- La₂In₂Si in Cmcm: r²SCAN closest In–Si contact distance 2.66 Å, nearest-neighbour In–In distance 2.76 Å, closest La–Si contact distance 3.18 Å, closest La–In contact distance 3.33 Å
- Ni₁₄GeSb in P4/mmm: r²SCAN nearest-neighbour Ni–Ni distance 2.43 Å, closest Ni–Ge contact distance 2.52 Å, closest Ni–Sb contact distance 2.52 Å
- C₇H₆N₂O₂S in Pna2₁: r²SCAN+rVV10 closest H–N contact distance 1.02 Å, closest C–H contact distance 1.08 Å, closest O–N contact distance 1.23 Å, closest C–N contact distance 1.31 Å, nearest-neighbour C–C distance 1.38 Å, closest C–S contact distance 1.67 Å
- Sc₄PdInGa₂ in R3̄m: r²SCAN closest Sc–Pd contact distance 2.80 Å, closest Sc–Ga contact distance 2.84 Å, closest Sc–In contact distance 2.98 Å
- Y₂Mn₄Ga₃C₃ in C2: r²SCAN closest Mn–C contact distance 1.94 Å, closest Y–C contact distance 2.38 Å, nearest-neighbour Ga–Ga distance 2.68 Å
- UH₂I₂ in P3̄m1: r²SCAN+rVV10 closest U–H contact distance 2.25 Å, closest H–I contact distance 2.74 Å
- BaCu₄Si₂ in Cmmm: r²SCAN closest Cu–Si contact distance 2.33 Å, closest Ba–Si contact distance 3.46 Å
- NaUBr6 in C2/c: r²SCAN+rVV10 closest U–Br contact distance 2.69 Å, closest Na–Br contact distance 2.89 Å
- Tl₆PaCl₁₂ in R3̄: r²SCAN+rVV10 closest Pa–Cl contact distance 2.56 Å, closest Tl–Cl contact distance 2.90 Å
- YScIr2Ga4 in Amm2: r²SCAN closest Ir–Ga contact distance 2.55 Å, nearest-neighbour Ga–Ga distance 2.57 Å, closest Sc–Ir contact distance 2.83 Å, closest Y–Ir contact distance 2.83 Å
- Mg₅PdAu₂In₂ in P4/mbm: r²SCAN closest Mg–Au contact distance 2.71 Å, closest Mg–Pd contact distance 2.72 Å, closest Au–In contact distance 2.91 Å
- Pd₄Sn in Fdd2: r²SCAN closest Pd–Sn contact distance 2.68 Å
- KIr(HF₂)F₄ in P1: r²SCAN closest H–F contact distance 1.11 Å, closest Ir–F contact distance 1.91 Å, closest K–F contact distance 2.66 Å
- WMo₃Se₂S₆ in P3m1: r²SCAN+rVV10 closest Mo–S contact distance 2.41 Å, closest W–S contact distance 2.41 Å, closest Mo–Se contact distance 2.51 Å
- C12H9O3PSe in R3c: r²SCAN+rVV10 closest C–H contact distance 1.08 Å, nearest-neighbour C–C distance 1.36 Å, closest C–O contact distance 1.36 Å, closest C–P contact distance 1.78 Å, closest P–Se contact distance 2.12 Å
- UNTe in P4/nmm: r²SCAN closest U–N contact distance 2.26 Å, closest U–Te contact distance 3.24 Å
- MoPdPt in Pmmn: r²SCAN closest Pd–Pt contact distance 2.71 Å, closest Mo–Pt contact distance 2.74 Å
- Zr₂TiNi₄As₄ in Pm: r²SCAN closest Ni–As contact distance 2.32 Å, closest Zr–As contact distance 2.61 Å, closest Ti–As contact distance 2.66 Å
- La₂OS₂ in Cmc2₁: r²SCAN closest La–O contact distance 2.35 Å, closest La–S contact distance 2.87 Å
- CrTaO4 in Pbcn: r²SCAN+U closest Ta–O contact distance 1.90 Å, closest Cr–O contact distance 2.01 Å
- La₅Si₂P₂ in Cmce: r²SCAN+rVV10 nearest-neighbour Si–Si distance 2.50 Å, closest La–P contact distance 3.02 Å
- Ga₆Al₅ in C2/m: r²SCAN closest Ga–Al contact distance 2.69 Å
- LaRuGa in Pnma: r²SCAN closest Ru–Ga contact distance 2.61 Å, closest La–Ru contact distance 2.92 Å
- BaLaCuSe₃ in Pnma: r²SCAN+rVV10 closest Cu–Se contact distance 2.45 Å, closest La–Se contact distance 2.96 Å, closest Ba–Se contact distance 3.27 Å
- K₄La₆OsI₁₄ in P4/mnc: r²SCAN+rVV10 closest La–Os contact distance 2.82 Å, closest La–I contact distance 3.24 Å, closest K–I contact distance 3.49 Å
- Rb₅PSe₄F₂ in Amm2: r²SCAN+rVV10 closest P–Se contact distance 2.20 Å, closest Rb–F contact distance 2.66 Å
- MnGeO in P1: r²SCAN closest Ge–O contact distance 1.89 Å, closest Mn–O contact distance 1.99 Å, nearest-neighbour Ge–Ge distance 2.65 Å
- CsRbMnF₅ in Pmmm: r²SCAN+U closest Mn–F contact distance 1.87 Å, closest Rb–F contact distance 2.99 Å, closest Cs–F contact distance 3.13 Å
- Ca₂FeRuB₂ in P4̄m2: r²SCAN+rVV10 closest Fe–B contact distance 2.07 Å, closest Ru–B contact distance 2.07 Å, closest Ca–B contact distance 3.04 Å
- Nb₅GaSn₂ in I4/mcm: r²SCAN nearest-neighbour Ga–Ga distance 2.58 Å, nearest-neighbour Nb–Nb distance 2.58 Å, closest Nb–Ga contact distance 2.76 Å, closest Nb–Sn contact distance 2.83 Å
- YNi2As2 in P4/nmm: r²SCAN closest Ni–As contact distance 2.32 Å, closest Y–Ni contact distance 3.09 Å
- C₁₀H₁₃NO₆ in P1: r²SCAN+rVV10 closest H–O contact distance 0.97 Å, closest H–N contact distance 1.02 Å, closest C–H contact distance 1.08 Å, closest C–O contact distance 1.22 Å, nearest-neighbour C–C distance 1.38 Å